Calculated properties

HfPt4S4Se6 (C2/m), neutral S vacancy (next to 2 Hf and 1 Pt), 30-atom cell, from the pure elements; PET-OMAD-S+D3(BJ) (machine-learned potential); defect formation enthalpy ΔH_f 2.4 eV